Computed values

Crystal  Space group  System  Method  Result
Cs2LiAcBr6  Fm-3m, #225  -  r2SCAN+rVV10  D_calc 4.45 g/cm^3; energy relative to competing phases 45 meV atom⁻¹; E_coh per atom 3.70 eV per atom
CaYV2O6  P1, #1  -  r2SCAN+U  D_calc 4.92 g/cm^3
CaZnPb  P3m1  -  DFT-r2SCAN  D_calc 6.76 g/cm^3; E_coh per atom 2.56 eV per atom; DOS(EF) 0.36 per eV per atom
Hf2BN  Cmcm, #63  -  DFT-r2SCAN  D_calc 12.92 g/cm^3; energy relative to competing phases 63 meV atom⁻¹; E_coh per atom 7.27 eV per atom; DOS(EF) 0.24 per eV per atom
TaBS  R-3m  -  r2SCAN+rVV10  D_calc 8.85 g/cm^3; energy relative to competing phases -36 meV atom⁻¹; E_coh per atom 6.95 eV per atom; DOS(EF) 0.15 per eV per atom
Au6IBr3  Cmcm  -  DFT-r2SCAN  D_calc 8.91 g/cm^3; energy relative to competing phases 40 meV atom⁻¹; E_coh per atom 2.66 eV per atom
NbVF8  Cmmm  -  r2SCAN+U  D_calc 3.92 g/cm^3; energy relative to competing phases 100 meV atom⁻¹
WOCl3  P4_2/mnm, #136  -  DFT-r2SCAN  D_calc 4.33 g/cm^3; energy relative to competing phases -11 meV atom⁻¹; E_coh per atom 4.38 eV per atom
Fe2AuF3  C2, #5  -  r2SCAN+U  D_calc 5.03 g/cm^3
Pd6TlBi  P4/mmm  -  DFT-r2SCAN  D_calc 12.96 g/cm^3; energy relative to competing phases -24 meV atom⁻¹; E_coh per atom 3.89 eV per atom; DOS(EF) 0.16 per eV per atom
LiNiPd2  Cmmm, #65  -  DFT-r2SCAN  D_calc 8.95 g/cm^3; E_coh per atom 3.82 eV per atom; DOS(EF) 0.65 per eV per atom
YCo2S  P4mm, #99  no spin  DFT-r2SCAN  D_calc 6.54 g/cm^3; E_coh per atom 4.68 eV per atom; DOS(EF) 0.419 per eV per atom